| Crystal | Symmetry | Case | Functional | Remark | Result |
|---|---|---|---|---|---|
| gamma-lead orthovanadate | - | - | DFT-HSE06 | - | calculated electronic band gap 4.31 eV |
| Pb/W interface | - | - | DFT-r2SCAN | - | specific interface energy σ_int 1.84 J/m2; interfacial work of separation 2.01 J/m2 |
| SrCO3(001) [Pnma] covered by TiTc(100) [Pm-3m] | - | - | r2SCAN+rVV10 | - | shortest interatomic distance across the interface 2.16 Å; interface dipole 3.64 eV |
| Pm-3n Nb3Pt(100) on I-43d Sc4C3(100) | - | - | r2SCAN+rVV10 with HSE06 band edges | this method failed a lab check: a barrier's change between two metals on one substrate | Ec − EF at the interface 0.729 eV; EF − Ev at the interface 0.240 eV |
| film of Y3Mo on a-SiO2 | - | - | r2SCAN with HSE06 band edges | a learned potential made the glass; doubtful | EF − Ev at the interface 6.17 eV |
| NaHoS2(0001) [R-3m] covered by Ta2Se(001) [P4/nmm] | - | - | r2SCAN+rVV10 | - | shortest interatomic distance across the interface 2.92 Å; interface dipole 0.665 eV |
| P21 HfZrO4(001) [ferroelectric hafnia (100)] on R-3m GeSb2Te4(0001) | - | - | r2SCAN+rVV10 with HSE06 band edges | - | valence band offset Ev(HfZrO4) − Ev(GeSb2Te4) -4.04 eV; conduction band offset Ec(HfZrO4) − Ec(GeSb2Te4) 1.45 eV |
| WSeS/Bi2Se3 van der Waals heterostructure | - | - | r2SCAN+rVV10 with HSE06 band edges | - | conduction band offset Ec(WSeS) − Ec(Bi2Se3) 1.38 eV |
| Im-3m Cr(100) on P63/mmc Ti3Al(10-10) | - | - | r2SCAN+rVV10 | - | separation work 3.79 J/m2; shortest interatomic distance across the interface 2.51 Å; work function of Cr minus that of Ti3Al -0.386 eV |
| Ni8P2Si | Immm, no. 71 | - | DFT-r2SCAN | - | density 7.90 g/cm³; E_compound − E_competing phases 57 meV atom⁻¹; cohesive energy 4.84 eV atom⁻¹; total density of states (TDOS) at EF 0.55 per eV per atom |
| BN on ZrSe3 | - | - | HSE06 with r2SCAN's spin-orbit shift | - | calculated band gap Eg of ZrSe3 1.22 eV; calculated band gap Eg of BN 5.65 eV |
| 1L WS2 on a Td-WTe2 electrode | - | - | r2SCAN+rVV10 with HSE06 band edges | this method failed a lab check: a barrier's change between two contacts, against spectra | Ec − EF at the interface 0.852 eV; EF − Ev at the interface 1.21 eV |
| GeTe(100) [Fm-3m] on a SrCaSi(001) [Pnma] substrate, coincidence cell 2 | - | - | r2SCAN+rVV10 with HSE06 band edges | - | valence band offset Ev(GeTe) − Ev(SrCaSi) 0.143 eV; conduction band offset Ec(GeTe) − Ec(SrCaSi) -0.417 eV |
| ZnSe(110) [F-43m] covered by Ge(110) [Fd-3m] | - | - | r2SCAN+rVV10 | - | separation work 1.53 J/m2; shortest interatomic distance across the interface 2.39 Å; interface dipole 0.0915 eV |
| LaYO3(100) [Pnma] covered by Li3NbO4(110) [I-43m] | - | - | r2SCAN+rVV10 | - | separation work 1.02 J/m2; shortest interatomic distance across the interface 1.82 Å; interface dipole -0.322 eV |
| ThNiAs2 (thorium nickel arsenide) | P4/nmm, no. 129 | (111) slab | DFT-r2SCAN | - | surface formation energy 1.14 J/m2 |